## orthorhombic NiFeMn (110) (Pmmm, No. 47), t_film = 4.0 Å
MACE-MPA-0 (machine-learned potential) results
surface energy: 1.84 J/m2

## rhombohedral ScGaO3 (R32, No. 155)
MACE-MPA-0 (machine-learned potential) results
elastic stiffness constant C44: 68.37 GPa
max. Γ phonon freq. (computed cell): 628.1 cm-1
Voigt-Reuss-Hill Poisson ratio ν_VRH: 0.311
longitudinal sound speed in the polycrystalline material: 7.536 km/s
speed of sound (shear waves, polycrystal): 3.943 km/s
Debye temperature ΘD from the average sound velocity: 590.6 K

## monoclinic Ga3InAl2N6 (C2/m, No. 12)
DFT (PBE) results
E_form: -0.24 eV/atom

## VO2, (100) film, about 9 Å thick, with S for the outermost O
AM05 results
density of states N(E) averaged over approximately EF ± 0.2 eV: 0.428 states/eV per atom
spin polarization ratio near the Fermi energy: 70.57 %
maximum atom-resolved spin moment: 1.357 μB

## PtAgCuZn (Pmm2), (110) surface, 6.7 Å film
r2SCAN+D3(BJ)-ATM+SOC results
remark: doubtful: the k-mesh, or the interpolation on it, may be too coarse
E_vac − EF: 4.85 eV

## orthorhombic Al2GaSc2N5 (Imm2, No. 44)
DFT-LDA results
electron band mass: 0.96 mₑ

## rhombohedral RuBiO3 (R3c, No. 161)
MACE-MPA-0 (machine-learned potential) results
E_form: -1.10 eV/atom

## cubic cesium chloride (110) (Pm-3m, No. 221), t_film = 8.4 Å
DFT-LDA results
surface energy: 0.24 J/m2

## hexagonal ordered Ge1.5Si1.5N4 (P-6, No. 174), point defect C_N (next to 3 Si), 6.25% C-doped
PBE+D3 results
total spin magnetic moment of the cell: 1 μB
maximum atom-resolved spin moment: 0.761 μB

## triclinic Zn3MgSi4N8 (P1, No. 1)
MACE-MPA-0 (machine-learned potential) results
E_form: -0.94 eV/atom

## orthorhombic CSi3 (100) (Fmm2, No. 42), t_film = 6.8 Å
DFT (PBE) results
E_vac − E_CBM: 4.35 eV

## indium antimonide-I (110), t_film = 11.7 Å
DFT (PBEsol) results
E_vac − E_CBM: 4.01 eV
experimental value: electron affinity = 4.59 eV (single crystal, (110) face, photoelectric threshold minus gap)

## monoclinic silicon diselenide (C2/c, No. 15)
rev-vdW-DF2 results
calculated largest eigenvalue gap in the neighborhood of the Fermi level: 1.417 eV
calculated gap between the highest occupied and lowest unoccupied levels: 1.417 eV
experimental value: SiSe2 (phase not stated): band gap = 2.4 eV

## trigonal ordered Mg0.5Zn0.5Se (P3m1, No. 156)
DFT (PBEsol) results
calculated band gap: 1.44 eV

## trigonal ordered In0.5Ga0.5Se (P-3m1, No. 164), point defect Fe_Ga, biaxial ε∥ = -1.2% on (0001), 12.5% Fe
PBE+D3(BJ) results
cell length a: 3.847 Å
c lattice constant: 16.32 Å
mean distance between the dopant and its 4 nearest neighbours: 2.434 Å
change in average atomic volume: -0.993 %

## PtS (P42/mmc)
r2SCAN meta-GGA results
remark: doubtful: two programs disagree under PBEsol
calculated largest eigenvalue gap in the neighborhood of the Fermi level: 0.695 eV
calculated gap between the highest occupied and lowest unoccupied levels: 0.695 eV
experimental value: optical gap = 0.8 eV (298 K)

## trigonal Tl9ScYLa (P3m1, No. 156)
MACE-MPA-0 (machine-learned potential) results
Hill shear modulus: 18.17 GPa
VRH Young's modulus: 48.00 GPa
max. Γ phonon freq. (computed cell): 117.4 cm-1
mixing enthalpy with respect to P-3m1 La2ScTl9 and P-3m1 Y2ScTl9: -0.004 meV/atom

## AlInN2 (P-4m2)
DFT (PBE) results
mean atomic volume: 13.2 Å³ per atom

## ordered W0.5Mo0.5Te2, two-dimensional crystal
LAK results
remark: doubtful: it includes the strain energy of another functional's geometry
E_form: -0.08 eV/atom

## ordered PtGe0.5Si0.5, slab model of the (100) surface, approximately 10 Å in thickness, {110}-oriented in the parent tetragonal frame, tin in place of the outermost germanium
DFT (PBEsol) results
average nearest-neighbor distance: 2.457 Å
thickness between the outermost atoms: 8.785 Å
separation between a replacement atom and the closest atom in the rest of the thin film: 2.567 Å

## monoclinic ordered W0.5Mo0.5O2 (Cm, No. 8)
PBE+D3(BJ) results
mean atomic volume: 11.4 Å³ per atom

## LiSbTe2 (R-3m), neutral Li vacancy, under -1% of biaxial strain in the (0001) plane (on the ordered crystal's own axes), 28-atom cell, from the pure elements
PBE+D3(BJ) results
ΔEf: 1.83 eV

## cubic ordered Ba0.75Sr0.25 (Fm-3m, No. 225)
PET-MAD-S 1.6 (machine-learned potential) results
bulk elastic modulus: 8 GPa

## trigonal AlGaNP (P3m1, No. 156), neutral point defect V_Ga (next to 1 N and 3 P), (0001) biaxial strain ε = -1% (indexed on the ordered crystal's axes), 32 atoms per cell
DFT (PBE) results
remark: doubtful: the moment doesn't fit the electron count, so bands are partly filled on this k-mesh
total spin magnetic moment of the cell: 0.547 μB
maximum atom-resolved spin moment: 0.116 μB